DFT results

formula & space group & system & method & remark & result \\
\hline
Ta₄NbW & #12 & -1.6% biaxial strain in the (010) plane & PET-OMAD-S (machine-learned potential) & - & mean atomic volume 17 Å^3/atom \\
RbHg₂InSe₄ & #23 & - & DFT (r2SCAN) & - & ε(0) 9 \\
SrMoF₆ & #149 & -0.8% biaxial strain in the (11-20) plane & AM05 & - & mean atomic volume 16 Å^3/atom \\
Hf6PtAl2 & P-62m & - & HISS & - & density of states within about 0.2 eV of the Fermi energy 0.522 states/eV per atom \\
CdO & Fm-3m & -0.8% biaxial strain in the (001) plane & WC & - & density of states within about 0.2 eV of the Fermi energy 0.203 states/eV per atom; Fermi-surface average of vF 2.256 10⁵ m/s \\
PdNiGe & #129 & +1% uniaxial strain along [110] & DFT (r2SCAN) & without LO-TO splitting & top zone-centre optical mode 292 1/cm \\
Al₂In₂PAsSb₂ & #8 & -1% uniaxial strain along [100] & DFT (r2SCAN) & - & strain energy per atom 0.872 meV/atom; uniaxial normal stress (compression negative) -0.997 GPa \\
Cs₂La₂SSe₃ & #156 & +1.5% biaxial strain in the (0001) plane, other dimensions held & DFT (r2SCAN) & - & mean nearest-neighbor separation 3.186 Å; minimum first-shell coordination distance d_min of La 2.972 Å; longest La bond length in the first coordination shell 3.063 Å \\